Computed values

Calculations on ilmenite-type ZnSnO3 (space group R-3) (+0.5% biaxial strain in the (0001) plane) with PBEsol yield a mean atomic volume of 11.5 Å^3/atom.
With PET-OMat-S (machine-learned potential), we obtain for C2 Ta1 V1 (space group R-3m) a mean atomic volume of 10.2 Å^3/atom.
Calculations on Si2 Ta1 Ti1 (space group Cmmm) (-3% biaxial strain in the (001) plane) with PBEsol yield a mean atomic volume of 14.5 Å^3/atom.
Calculations on Fe1 La4 Mn3 Si4 (space group Pmm2) (+1.5% biaxial strain in the (001) plane) with PBEsol yield a mean atomic volume of 19.8 Å^3/atom.
With MACE-MPA-0 (machine-learned potential), we obtain for Ge1 Pd2 Pt2 Si3 (space group Pm) a mean atomic volume of 15.4 Å^3/atom.
With GFN1-xTB (tight binding), we obtain for NbW3S8 (space group P-6m2) (-1.2% biaxial strain in the (0001) plane) a mean atomic volume of 16.6 Å^3/atom.
With PBEsol, we obtain for In1 Li2 Lu1 O4 (space group I-4m2) (remark: doubtful) a mean atomic volume of 11.2 Å^3/atom.
With r2SCAN, we obtain for MnGa4 (space group Im-3m) a mean atomic volume of 17.3 Å^3/atom.